Calculated properties

compound, symmetry, case, theory, remark, result
reaction (Cp)* → cyclo[CCHCHCHCH]* + H* on Ru/Si-terminated CsCl-type RuSi(110), -, -, RPBE//rev-vdW-DF2, not checked against measurements, energy of reaction with all species adsorbed separately 0.35 eV
bare TiN(100), -, "surface Ti atom (bonded to 5 N, and to C of the adsorbate; level with the adsorbate-free surface's top heavy atom) beside intact adsorbed 1,3-dimethylimidazol-2-ylidene, coverage 0.86 per nm²", r²SCAN+rVV10, -, shortest Ti–N bond length 2.13 Å; longest Ti-N bond distance 2.14 Å; d(Ti–C_ads) 2.31 Å
splitting of SiH2OC(CH3)(CHC(CH3)(O))* on Co(0001) into co-product adsorbates acetylacetonate (acac*) and SiH2*, -, acac: acetylacetonate, harmonic transition-state theory on rev-vdW-DF2, "this method missed its lab check on barriers; the saddle has no imaginary mode on a rigid slab; the barrier may be far too high, as the path may not begin at the reactant's lowest pose", "log10 of the forward rate constant in s⁻¹ at 200 °C 4.6; log10 of the forward rate constant in s⁻¹ at 300 °C 6.0; log10 of the forward rate constant in s⁻¹ at 400 °C 7.0; log10 of the site-normalized backward rate constant in s⁻¹ at unit coverages, 300 °C 8.3"
Mo(CH2CHCH2)(CO)2* dissociation into Mo(CO)2* and CH2CHCH2* on Mo(110), -, -, rev-vdW-DF2, "this method missed its lab check; the barrier may be too low, as DFT didn't follow the whole path", energy barrier for the surface reaction from the adsorbed initial state 0.66 eV
"transfer of one H atom from adsorbed cyclo[CCCHCHCHCH] to the surface, giving cyclo[CCCCHCHCH]*, on the aluminum-terminated (100) facet of RuAl", -, -, harmonic transition-state theory on RPBE//rev-vdW-DF2, -, "log10 of the forward rate constant in s⁻¹ at 200 °C -7.1; log10 of the forward rate constant in s⁻¹ at 300 °C -3.6; log10 of the forward rate constant in s⁻¹ at 400 °C -1.2; log10 of the site-normalized backward rate constant in s⁻¹ at unit coverages, 300 °C 3.3"
Ni(iPr-amd)2 adsorbed on Al/Ni-terminated NiAl(110), -, "iPr-amd: N,N'-diisopropylacetamidinate", r²SCAN+rVV10//rev-vdW-DF2, the same calculation in rev-vdW-DF2 missed its lab check on binding energies, "G_ads (harmonic), 10 Pa, 200 °C -0.52 eV; G_ads (harmonic), 10 Pa, 300 °C -0.16 eV; G_ads (harmonic), 10 Pa, 400 °C 0.20 eV"
Al7BN8, #8, "carbon in an interstitial position, ordered alloy", r²SCAN with HSE06 band edges, a lower state may be missing; an unsure finite-size correction; the host's gap may be too narrow, transition level ε(+4/+2) measured from the VBM 1.23 eV; transition level ε(+4/+2) measured down from the CBM 3.86 eV
"Ge-substituted InP (F-43m, P-site dopant fraction 6.25%, dopant concentration 1.2×10²¹ cm⁻³)", -, "without spin-orbit coupling, r2SCAN+rVV10 cell size and shape kept as before doping, periodically spaced neutral dopants", r2SCAN, not checked against measurements, E_V − E_F (undoped host with the same number of holes in jellium) 0.271 eV
2H-aluminum nitride, -, "nickel in an interstitial position, neutral, defect concentration 1 × 10²⁰ cm⁻³", HSE06 (partly with r²SCAN force constants) + T-matrix and Boltzmann transport, the same calculation in r2SCAN missed its lab check, in-plane (⊥ c) lattice thermal conductivity at 300 K 152 W m⁻¹ K⁻¹; c-axis lattice thermal conductivity κ_L at 300 K 155 W m⁻¹ K⁻¹
zinc blende Ge0.5Si0.5, -, germanium-site lead, DD-RSH-CAM, -, "nearest-neighbor Pb-Si distance (charge state 0) 2.55 Å; Δr(Pb) from the lattice site, q = 0 0.03 Å"
gas-phase dissociative ionization e⁻ + ZrF(NMe2) → ZrF⁺ + NMe2 + 2 e⁻, -, -, ωB97M-V//ωB97X-D3(BJ), not checked against measurements; a ground state's spin is unsure, thermochemical onset at 0 K 10.43 eV
gas-phase reaction N(CH3)3 → N(CH3)2 + CH3, -, -, r²SCAN+rVV10//PBE0-D3(BJ), -, 298 K enthalpy of reaction 291.9 kJ mol⁻¹
the gas-phase abstraction MoO2I2 + CH3 → MoO2I + CH3I, -, -, ωB97X-D3(BJ), -, "distance between the Mo and I atoms of the reacting bond in the first reactant 2.57 Å; Mo-I Mayer BO (reacting bond, reactant 1) 1.12; Hirshfeld charge of Mo in the first reactant 0.75 e"
Ba2Pd5Ge4, #64, "r²SCAN meta-GGA geometry, axes labelled b, a, c from longest to shortest", r2SCAN, -, "product of bulk resistivity and electron mean free path for current along a, with constant mean free path 29.3 ×10⁻¹⁶ Ω m²; product of bulk resistivity and electron mean free path for current along b, with constant mean free path 45.7 ×10⁻¹⁶ Ω m²; c-axis ρ₀λ figure of merit in the constant-mean-free-path approximation 21.2 ×10⁻¹⁶ Ω m²; resistivity times electron mean free path (same λ for all states, from the directional mean of the conductivity) 29.1 ×10⁻¹⁶ Ω m²"
α-cristobalite SiO2(101) with 4.9 F per nm², -, "ligand transfer F* + Hhfac → hfac* + HF, which hands hfac to a top Si atom (originally bonded to 3 O and 1 F), 1.63 nm² cell", rev-vdW-DF2//r²SCAN+rVV10, r2SCAN+rVV10 missed its lab check on barriers, "reaction barrier with respect to the adsorbed reactant 1.32 eV; transition-state energy relative to the separated reactants 0.93 eV; transition-state energy relative to the adsorbed products 0.06 eV; overall barrier height with desorption, max(E_j − E_i) for state j after state i 1.32 eV"
gaseous SiCl(OMe)3, -, name: chlorotrimethoxysilane, ωB97M-V//ωB97X-D3(BJ), not checked against measurements; the ion is at best metastable, electron affinity (adiabatic) -0.79 eV; vertical detachment energy (VDE) of the anion 1.94 eV
ZB GaN containing 12.5% scandium (cation basis), -, "zero pressure, one Ga42Sc6N48 SQS", LDA, -, cell length a 4.500 Å
the aqueous reaction H2O2 + Ti(NH2)3(NHTi(NH2)3) → Ti(NH2)4 + Ti(NH2)3(OOH), -, "undissociated molecules at 1 mol/L in pure water, no explicit solvent", r²SCAN-D4/SMD//B3LYP-D4, checked against only a few measurements, Gibbs free energy change for the reaction at 25 °C -39.9 kJ mol⁻¹
organosilicate glass (SiCOH) with two methyl groups to three Si (modelled as Si27C18O45H54), -, "reaction Si-CH3 + HF → Si-F + CH4 of one molecule with one Si-CH3 bond, at one 1.83 Å bond picked as typical, with the attacked Si bonded to 3 O and 1 C, and the leaving C to 3 H and 1 Si at angles of 108°, 111° and 113° to the bond", r²SCAN on r²SCAN+rVV10 geometries, not checked against measurements; the glass is a bond-switching model, insertion energy of the intact molecule from the gas phase to a site beside the bond in the empty glass -0.30 eV
"missing O atom with N added, near the boundary of amorphous Al2O3 on amorphous InGaZnO4", -, 1.2 Å into the a-Al2O3 from interface 1, TASK, one site in one model; the same calculation in HSE06 missed its lab check, (0/-1) charge transition level above the VBM of amorphous InGaZnO4 1.30 eV
sublimation Mg2(thd)2(dmamp)2(s) → Mg2(thd)2(dmamp)2(g), -, "crystalline molecular solid, P-1 symmetry, primitive-cell Z = 1", r²SCAN+rVV10//rev-vdW-DF2, the same calculation in rev-vdW-DF2 missed its lab check on differences between like compounds, "ΔE_sub (static, no vibrations) 177.3 kJ mol⁻¹; subl. enthalpy (298 K, ΔE_static − 2RT approximation) 172.3 kJ mol⁻¹"
first intermediate in the aqueous cleavage of the Si-N bond of Si(NHSiH3)3-NH2 (a cluster model of silicon nitride) by water (helped by ethylenediamine), -, "3 further explicit waters, etchant at 1 mol/L, associative path; at this point: adduct", ωB97M-V/SMD//B3LYP-D4, -, bond order (Wiberg) of the Si–N linkage to the departing fragment 0.60; intrinsic atomic orbital (IAO) charge on the Si center 1.68 e; IAO charge on the leaving N -0.99 e; Wiberg bond index of the newly formed Si–O bond 0.45
CH_ad → C_ad + H_ad on the (111) surface of Ir, -, -, RPBE//rev-vdW-DF2, -, energy barrier for the surface reaction from the adsorbed initial state 1.17 eV
cubic BAs, F-43m, "Mo on B's site, charge +1, 2 unpaired electrons, no free-carrier scattering, 1e20 defects/cm³", HSE06 (partly with r²SCAN force constants) + T-matrix and Boltzmann transport, "the same calculation in r2SCAN missed its lab check on dopants that give free carriers; leaves out scattering by the defect's spin or reorientation; from a small supercell, whose images affect the defect strongly", κ_lat at 300 K with the defects modeled as pure mass disorder 185 W m⁻¹ K⁻¹; lattice thermal conductivity at 300 K with defect scattering from force-constant changes only 134 W m⁻¹ K⁻¹
VF2, P42/mnm, -, rev-vdW-DF2, not checked against measurements; has imaginary modes; open d shells are described poorly without a U, "harmonic-phonon reaction enthalpy for formation from solid V and F2 gas (298 K, 1 bar) -2.531 eV atom⁻¹"
pristine Cu(100), -, "ordered monolayer of the phosphonic acid C12H27O3P (R-PO(OH)2 → RPO3* + H2, R = dodecyl), packing density 4.51 molecules/nm², 2 per supercell", rev-vdW-DF2, -, tail gauche bond count 0 per cell; mean number of surface anchoring bonds 4 per molecule; average length of the bonds between the molecule's oxygen and surface copper 1.97 Å
amorphous Al2O3 with 7.2 OH per nm², -, "reaction [C4H12NSi]* + Mo(PhEt)2 → [C4H12NSi]Mo(PhEt)* + PhEt (Mo(PhEt)2 = bis(ethylbenzene)molybdenum) at a full inhibitor layer of bis(dimethylamino)dimethylsilane (bound by SiMe2(NMe2)2 + H* → SiC4H12N* + C2H7N; 1.8 per nm²), 1.11 nm² cell", HSE06-D3(BJ)//r²SCAN+rVV10, "not checked against measurements; from a constrained structure, not a true saddle; one patch of a glass that a learned potential made; the slab has a lower form", transition-state energy relative to the separated reactants 1.43 eV
gas-phase TS connecting the reactants HCl and SiF(OSiH3)3 with the products HF and SiCl(OSiH3)3, -, singlet path; second reactant: a molecular model of a fluoride; surface modeled: silica, ωB97X-D3(BJ), -, distance between the H and Cl atoms of the bond being broken 1.72 Å; H-Cl Mayer bond order (breaking bond) 0.31; distance between the Si and F atoms of the bond being broken 1.94 Å; Si-F Mayer bond order (breaking bond) 0.55; forming H–F bond length 1.02 Å; MBO(H···F) for the bond being formed 0.66
gas-phase reaction Zn(vinyl)2 → Zn(vinyl) + vinyl, -, -, PBE0-D3(BJ), -, "reactant Zn-C distance to the leaving group 1.910 Å; Σ(Wiberg-Mayer bond orders) to the leaving ligand 0.53; relaxed bond stiffness (inverse compliance) of the bond being cleaved 245 N/m; QTAIM charge of the leaving ligand in the reactant -0.43 e; vertical bond dissociation energy, electronic energy only 369 kJ mol⁻¹"
"ZrO2, polar orthorhombic Pca21 structure, O sublattice 1.56% vacant with no charge compensation", -, "epitaxial (001) film, 0% in-plane biaxial strain, Zr32O63 supercell, single domain, 1 = long axis, 3 = direction of P with fluorite as reference", LDA, not checked against measurements, C11 399 GPa; C22 384 GPa; C33 350 GPa; C23 128 GPa; C13 127 GPa; C12 167 GPa
reaction Al(Me-amd)(CH3)* → Al(Me-amd)* + CH3* on Al-terminated θ-CuAl2(001), -, "Me-amd: N,N'-dimethylacetamidinate", optB88-vdW//rev-vdW-DF2, "the same calculation in rev-vdW-DF2 missed its lab check; the barrier may be too low, as DFT didn't follow the whole path", energy barrier for the surface reaction from the adsorbed initial state 1.34 eV
non-crystalline In–Ga–Zn oxide with [In]:[Ga]:[Zn] = 3:1:2, -, "O atom (bonded to 2 In, 1 Ga and 1 Zn; 2.92 Å from the defect) at an O vacancy holding two H (charge +2; as one H on metal and a hydroxyl; the missing O was bonded to 2 In, 1 Ga and 1 Zn; nearest metals In at 2.0 Å, In at 2.2 Å, Ga at 2.2 Å, Zn at 2.9 Å and Ga at 3.4 Å)", HSE06 on r²SCAN geometries, such values missed their lab check; a learned potential made the glass, nuclear quadrupole coupling constant C_Q of ¹⁷O 3.56 MHz